Simulation summary

PBEsol gives Zr₂VRu₃Si₃ in Amm2 ((001) in-plane biaxial strain of +2%) a distance from vanadium to the furthest atom in its first coordination sphere of 3.046 angstrom and a strain perpendicular to the (001) plane of -1.567 %.

PBE gives V₂TaTiC₄ in P2/c ((100) in-plane biaxial strain of -1.5%) a distance from vanadium to the furthest atom in its first coordination sphere of 2.124 angstrom and a strain perpendicular to the (100) plane of 0.926 %.